Q: What does GGA-PBE give for a freestanding sheet of PdPtAsI (under an in-plane biaxial strain of -1%) (remark: doubtful)?
A: The work function is 4.7 eV.

Q: What does PW91 give for a freestanding sheet of TaSnS3Se (remark: doubtful)?
A: The work function is 5.4 eV.

Task: estimate the GGA-PBEsol result for a freestanding sheet of cobalt(II) bromide (CoBr2) (with the lattice vectors of CoCl2).
Answer: work function 5.4 eV

Q: What does GGA-PBEsol give for a freestanding sheet of aluminum antimonide (AlSb)?
A: The work function is 4.1 eV.

Task: estimate the GGA-PBE result for a sheet of LuNbS6 (+1.5% uniaxial strain in its plane, at right angles to a shortest lattice vector).
Answer: work function 5.8 eV

Q: What does GGA-PBE give for a freestanding sheet of TaSnS4 (with the lattice vectors of TaSnSe4)?
A: The work function is 5.6 eV.

Q: What does GGA-PBEsol give for a freestanding sheet of SeMoO6 (remark: doubtful)?
A: The work function is 8.6 eV.

Q: What does MS2 give for a freestanding sheet of KGaSSe (remark: doubtful)?
A: The work function is 7.3 eV.

Q: What does GGA-PBEsol give for a freestanding sheet of TaNbO2Se2?
A: The work function is 5.9 eV.

Task: estimate the MS2 result for a freestanding sheet of Ga2Se2Te (remark: doubtful).
Answer: work function 5.4 eV

Q: What does GGA-PBE give for a freestanding sheet of HfTaSe2Te2 (remark: doubtful)?
A: The work function is 4.4 eV.

Q: What does GGA-PBE give for a freestanding sheet of Fe2PbGeI2?
A: The work function is 4.2 eV.

Q: What does GGA-PBE give for a freestanding sheet of HfZrVSe6 (remark: doubtful)?
A: The work function is 5.6 eV.

Task: estimate the DFT-LDA result for a sheet of ZrTiTe4 (+3% biaxial strain in its plane).
Answer: work function 5.2 eV

Task: estimate the GGA-PBE result for a freestanding sheet of TaSnS2Se2 (under an in-plane biaxial strain of +1.6%) (remark: doubtful).
Answer: work function 5.4 eV

Q: What does r²SCAN give for a freestanding sheet of Hf3TaS3Se5?
A: The work function is 5.1 eV.